InGaZnO₄ (P2/m), vanadium on the gallium site, Ga and Zn ordered in rows, charge 0, spin 1, about Cs symmetry, nucleus: Zn with 4 O at 1.98 to 2.00 Å, 3.18 Å from the atom with the most spin, mean of 2 alike by PBEsol on HSE06 geometries → eQV_zz/h (⁶⁷Zn) -5.95 MHz, spin density integrated over the atom's Voronoi cell 0.005 electrons
corundum (Al₂O₃), defect pair of a vacant aluminum site and zinc on the aluminum site (Va_Al–Zn_Al), charge -1, spin 3/2, about C1 symmetry, nucleus: Zn with 6 O at 1.93 to 2.18 Å, part of the defect, 4.69 Å from the atom with the most spin by PBEsol on HSE06 geometries (remark: the ground state is unsure) → eQV_zz/h (⁶⁷Zn) 20.8 MHz, spin density integrated over the atom's Voronoi cell 0.081 electrons
beta-Ga₂O₃, defect pair of lithium at an interstitial site and zinc on the gallium site (Liᵢ–Zn_Ga), charge +1, spin 1/2, on the Ga site with 4 O at a mean 1.84 Å, about C1 symmetry, nucleus: Zn with 4 O at 1.85 to 2.02 Å and 1 Li at 2.27 Å, part of the defect, 1.92 Å from the atom with the most spin by PBEsol on HSE06 geometries → eQV_zz/h (⁶⁷Zn) -26.1 MHz, spin density integrated over the atom's Voronoi cell 0.011 electrons
wurtzite GaN, defect pair of zinc on the gallium site and cadmium on the gallium site (Zn_Ga–Cd_Ga), charge 0, spin 1, about C1 symmetry, nucleus: Zn with 4 N at 2.00 to 2.02 Å, part of the defect, 2.02 Å from the atom with the most spin by r2SCAN on HSE06 geometries → eQV_zz/h (⁶⁷Zn) 17.0 MHz, spin density integrated over the atom's Voronoi cell 0.043 electrons
wurtzite AlN, defect pair of zinc on the aluminum site and calcium on the aluminum site (Zn_Al–Ca_Al), charge 0, spin 1, about C1 symmetry, nucleus: Zn with 4 N at 1.98 to 2.04 Å, part of the defect, 3.96 Å from the atom with the most spin by r2SCAN on HSE06 geometries → eQV_zz/h (⁶⁷Zn) 22.1 MHz, spin density integrated over the atom's Voronoi cell 0.037 electrons
wurtzite ZnO (P6₃mc), rhenium on the zinc site (Re_Zn), charge +2, spin 3/2, about Cs symmetry, nucleus: Zn with 4 O at 1.96 to 2.07 Å, 3.47 Å from the atom with the most spin, mean of 2 alike by PBEsol on HSE06 geometries (remark: another electronic state than HSE06's) → eQV_zz/h (⁶⁷Zn) 12.2 MHz, spin density integrated over the atom's Voronoi cell 0.013 electrons
C-type Y₂O₃, zinc on the yttrium site (Zn_Y), charge +1, spin 1, on the Y site with 6 O at a mean 2.28 Å, about C2 symmetry, nucleus: Zn with 4 O at 2.00 to 2.17 Å, part of the defect, 2.8 Å from the atom with the most spin by r2SCAN on HSE06 geometries (remark: a lower, rearranged state exists) → eQV_zz/h (⁶⁷Zn) -9.35 MHz, spin density integrated over the atom's Voronoi cell 0.002 electrons
diamond cubic Si (Fd-3m), Te on Si's site next to Zn on Si's site, charge +1, spin 1/2, about Cs symmetry, nucleus: Zn with 3 Si at 2.32 to 2.39 Å and 1 Te at 2.69 Å, part of the defect, 2.39 Å from the atom with the most spin by DFT-HSE06 (remark: probably depends on the cell's size; the sign means little, as η is near 1) → eQV_zz/h (⁶⁷Zn) -37.2 MHz, η 0.90
rutile SnO₂ (P4₂/mnm), defect pair of zinc on the tin site and nitrogen on the oxygen site (Zn_Sn–N_O), charge -2, spin 1/2, about C2v symmetry, nucleus: Zn with 1 N at 2.06 Å and 5 O at 2.06 to 2.14 Å, part of the defect, 2.06 Å from the atom with the most spin by r2SCAN on HSE06 geometries (remark: the sign means little, as η is near 1) → eQV_zz/h (⁶⁷Zn) 15.1 MHz